Simulation summary

HfO₂ (Pca2₁), C(O) defect, 3-fold Hf-coordinated O site, mean distance 2.10 Å, total magnetic moment 0 μB for q = 0 and 1 μB for q = -1, metastable configuration for q = -1 by HSE06 hybrid DFT (remark: a lower electronic state was found; one vibration describes it poorly; from an extrapolated curve; such barriers missed their lab check, and real ones can be far lower) => electron capture barrier E_b (classical, CCD, initial charge state q = 0) 0.03 eV